Simulation summary

We ran r2SCAN on a (010) slab of K2AgVS4 in Fddd, #70 (t_film = 12.8 Å) and found that its calculated Eg is 1.06 eV.

When Ti4Mo in P21/m is calculated with EAM (force field) (remark: doubtful: it relaxed to a cell whose proportions differ from the given one's by over 8%; without LO-TO splitting), the highest optical phonon frequency at Γ is 303 1/cm.

We ran PBEsol+D3(BJ) on the (110) surface of CaCuBi in F-43m (11.6 Å film) and found that its calculated Eg is 0.00 eV.

We ran PBEsol on Co substituting for Rh in AcRhH6 in R-3m (1 in 4) and found that its calculated largest energy gap near the Fermi level is 1.673 eV and its calculated HOMO-LUMO gap is 1.673 eV.